formula	symmetry	theory	remark	result
Ti2NiAg	P4mm	PET-OMat-S (machine-learned potential)	-	elastic tensor component C44 77.14 GPa; Poisson's ratio (Hill) 0.311; vL (polycrystal) 5.177 km s⁻¹; transverse acoustic velocity vT in polycrystalline form 2.711 km s⁻¹; elastic Debye temperature θD 363.1 K
Pb2SnS2Te	P-3m1	MACE-MPA-0 (machine-learned potential)	-	elastic tensor component C44 33.19 GPa; Poisson's ratio (Hill) 0.293; vL (polycrystal) 3.279 km s⁻¹; transverse acoustic velocity vT in polycrystalline form 1.773 km s⁻¹; elastic Debye temperature θD 191.6 K
NiTa7	P4/mmm	PET-OMat-S (machine-learned potential)	-	elastic tensor component C44 44.91 GPa; Poisson's ratio (Hill) 0.390; vL (polycrystal) 3.993 km s⁻¹; transverse acoustic velocity vT in polycrystalline form 1.696 km s⁻¹; elastic Debye temperature θD 220.4 K
CaFe2Al3	P4/mmm	SevenNet-0 (machine-learned potential)	-	elastic tensor component C44 68.54 GPa; Poisson's ratio (Hill) 0.299; vL (polycrystal) 5.985 km s⁻¹; transverse acoustic velocity vT in polycrystalline form 3.206 km s⁻¹; elastic Debye temperature θD 428.3 K
Mn4Co4BiSb3	P-43m	DFT-PBEsol	-	elastic tensor component C44 55.74 GPa; largest atomic spin magnetic moment 3.197 μB; Poisson's ratio (Hill) 0.310; vL (polycrystal) 4.857 km s⁻¹; transverse acoustic velocity vT in polycrystalline form 2.547 km s⁻¹; elastic Debye temperature θD 336.6 K
YCuInAl4	P4/mmm	SevenNet-l3i5 (machine-learned potential)	-	elastic tensor component C44 22.40 GPa; Poisson's ratio (Hill) 0.359; vL (polycrystal) 4.964 km s⁻¹; transverse acoustic velocity vT in polycrystalline form 2.331 km s⁻¹; elastic Debye temperature θD 292.3 K
chalcopyrite ZnGeN2	-	PET-OMat-S (machine-learned potential)	-	elastic tensor component C44 135.2 GPa; Poisson's ratio (Hill) 0.250; vL (polycrystal) 6.957 km s⁻¹; transverse acoustic velocity vT in polycrystalline form 4.016 km s⁻¹; elastic Debye temperature θD 584.4 K
Rh4ZnGe2	P4/mmm	PET-OMat-S (machine-learned potential)	-	elastic tensor component C44 70.97 GPa; Poisson's ratio (Hill) 0.302; vL (polycrystal) 5.424 km s⁻¹; transverse acoustic velocity vT in polycrystalline form 2.890 km s⁻¹; elastic Debye temperature θD 392.3 K
TaNiCu	P-6m2	EAM (force field)	-	elastic tensor component C44 40.82 GPa; Poisson's ratio (Hill) 0.335; vL (polycrystal) 4.157 km s⁻¹; transverse acoustic velocity vT in polycrystalline form 2.069 km s⁻¹; elastic Debye temperature θD 291.5 K
Ca2La2Ru	P4/mmm	PET-OMat-S (machine-learned potential)	-	elastic tensor component C44 13.53 GPa; Poisson's ratio (Hill) 0.315; vL (polycrystal) 3.601 km s⁻¹; transverse acoustic velocity vT in polycrystalline form 1.871 km s⁻¹; elastic Debye temperature θD 189.3 K
Tl2SbBi	I-42d	PET-OMAD-S (machine-learned potential)	-	elastic tensor component C44 17.11 GPa; Poisson's ratio (Hill) 0.336; vL (polycrystal) 2.516 km s⁻¹; transverse acoustic velocity vT in polycrystalline form 1.250 km s⁻¹; elastic Debye temperature θD 124.0 K
InAl4SbAs4	R3m	PET-OMAD-S (machine-learned potential)	-	elastic tensor component C44 27.75 GPa; Poisson's ratio (Hill) 0.281; empirically predicted hardness HV 4.660 GPa; vL (polycrystal) 4.878 km s⁻¹; transverse acoustic velocity vT in polycrystalline form 2.692 km s⁻¹; elastic Debye temperature θD 304.9 K
ZnCdHg2Te4	P-42m	DFT-PBEsol	-	elastic tensor component C44 21.89 GPa; Poisson's ratio (Hill) 0.340; vL (polycrystal) 3.042 km s⁻¹; transverse acoustic velocity vT in polycrystalline form 1.499 km s⁻¹; elastic Debye temperature θD 156.7 K
CsPbBiCl6	P312	PET-MAD-S 1.6 (machine-learned potential)	-	elastic tensor component C44 6.08 GPa; Poisson's ratio (Hill) 0.400; vL (polycrystal) 2.069 km s⁻¹; transverse acoustic velocity vT in polycrystalline form 0.843 km s⁻¹; elastic Debye temperature θD 83.60 K
WTa2Al	P42/mmc	EAM (force field)	doubtful: the cell is unstable against strain in DFT	elastic tensor component C44 50.54 GPa; Poisson's ratio (Hill) 0.334; vL (polycrystal) 4.636 km s⁻¹; transverse acoustic velocity vT in polycrystalline form 2.314 km s⁻¹; elastic Debye temperature θD 295.5 K
Al2RuCu	Fm-3m	DFT-PBEsol	-	elastic tensor component C44 111.6 GPa; isotropically averaged Drude plasma energy 6.442 eV; ρ0λ averaged over transport directions 8.896 10⁻¹⁶ Ω m²; Poisson's ratio (Hill) 0.354
CuHg2AlSe4	I-42m	DFT-PBEsol	-	elastic tensor component C44 27.56 GPa; highest Γ-point phonon frequency of the simulation cell 330.4 cm^-1; Poisson's ratio (Hill) 0.353; vL (polycrystal) 3.585 km s⁻¹; transverse acoustic velocity vT in polycrystalline form 1.707 km s⁻¹; elastic Debye temperature θD 196.1 K
Sc3Ru3BP2	P-62m	PET-OMat-S (machine-learned potential)	-	elastic tensor component C44 120.3 GPa; Poisson's ratio (Hill) 0.236; vL (polycrystal) 6.989 km s⁻¹; transverse acoustic velocity vT in polycrystalline form 4.110 km s⁻¹; elastic Debye temperature θD 560.2 K
Zr3MnO	Pm-3m	DFT-HSE06	-	elastic tensor component C44 65.79 GPa; largest atomic spin magnetic moment 4.423 μB; Poisson's ratio (Hill) 0.295; vL (polycrystal) 5.884 km s⁻¹; transverse acoustic velocity vT in polycrystalline form 3.174 km s⁻¹; elastic Debye temperature θD 405.1 K
MgTl2Se4	R-3m	PET-OMAD-S+D3(BJ) (machine-learned potential)	-	elastic tensor component C44 12.45 GPa; Poisson's ratio (Hill) 0.355
SrMgSb	I4/mmm	PET-OMat-S (machine-learned potential)	-	elastic tensor component C44 22.10 GPa; Poisson's ratio (Hill) 0.227; vL (polycrystal) 4.089 km s⁻¹; transverse acoustic velocity vT in polycrystalline form 2.430 km s⁻¹; elastic Debye temperature θD 257.9 K
Ga2Al3P2N3	R3m	PET-MAD-S 1.6 (machine-learned potential)	-	elastic tensor component C44 63.40 GPa; Poisson's ratio (Hill) 0.265; empirically predicted hardness HV 10.46 GPa; vL (polycrystal) 7.567 km s⁻¹; transverse acoustic velocity vT in polycrystalline form 4.277 km s⁻¹; elastic Debye temperature θD 584.6 K
SnPb4Se4Te	R3m	DFT (LDA)	-	elastic tensor component C44 52.90 GPa; Poisson's ratio (Hill) 0.250
Ru5Cu	P-62m	PET-MAD-S 1.6 (machine-learned potential)	-	elastic tensor component C44 114.9 GPa; Poisson's ratio (Hill) 0.287; vL (polycrystal) 6.094 km s⁻¹; transverse acoustic velocity vT in polycrystalline form 3.331 km s⁻¹; elastic Debye temperature θD 468.3 K
YNiHgSi2	I-4m2	MACE-MPA-0 (machine-learned potential)	-	elastic tensor component C44 37.50 GPa; Poisson's ratio (Hill) 0.326; vL (polycrystal) 4.475 km s⁻¹; transverse acoustic velocity vT in polycrystalline form 2.275 km s⁻¹; elastic Debye temperature θD 291.5 K
Eu2Ag6AlGa3	P-6m2	PET-OMat-S (machine-learned potential)	-	elastic tensor component C44 27.47 GPa; Poisson's ratio (Hill) 0.314; vL (polycrystal) 3.551 km s⁻¹; transverse acoustic velocity vT in polycrystalline form 1.849 km s⁻¹; elastic Debye temperature θD 223.7 K
VS	P-6m2	PET-OMAD-S (machine-learned potential)	-	elastic tensor component C44 140.1 GPa; highest Γ-point phonon frequency of the simulation cell 408.9 cm^-1; Poisson's ratio (Hill) 0.219; vL (polycrystal) 7.839 km s⁻¹; transverse acoustic velocity vT in polycrystalline form 4.701 km s⁻¹; elastic Debye temperature θD 663.7 K
Y3PdGa2	P4/mmm	PET-OMat-S (machine-learned potential)	-	elastic tensor component C44 41.47 GPa; Poisson's ratio (Hill) 0.328; vL (polycrystal) 4.089 km s⁻¹; transverse acoustic velocity vT in polycrystalline form 2.067 km s⁻¹; elastic Debye temperature θD 244.1 K
LiAlSnPbO6	R3	SevenNet-l3i5 (machine-learned potential)	-	elastic tensor component C44 57.08 GPa; highest Γ-point phonon frequency of the simulation cell 619.9 cm^-1; energy relative to the composition-weighted average of LiAlPb2O6 and LiAlSn2O6 in their R3 forms -2.459 meV per atom; Poisson's ratio (Hill) 0.250; vL (polycrystal) 5.433 km s⁻¹; transverse acoustic velocity vT in polycrystalline form 3.136 km s⁻¹
Mo6RuAlC4	P-6m2	PET-MAD-S 1.6 (machine-learned potential)	-	elastic tensor component C44 103.9 GPa; Poisson's ratio (Hill) 0.327; vL (polycrystal) 6.673 km s⁻¹; transverse acoustic velocity vT in polycrystalline form 3.384 km s⁻¹; elastic Debye temperature θD 491.4 K
SnZr2S3Se3	P3m1	MACE-MPA-0+D3(BJ) (machine-learned potential)	-	elastic tensor component C44 9.41 GPa; Poisson's ratio (Hill) 0.254
HgZn5S3Se3	P3m1	Stillinger-Weber (force field)	-	elastic tensor component C44 27.59 GPa; Poisson's ratio (Hill) 0.328; vL (polycrystal) 4.630 km s⁻¹; transverse acoustic velocity vT in polycrystalline form 2.343 km s⁻¹; elastic Debye temperature θD 278.3 K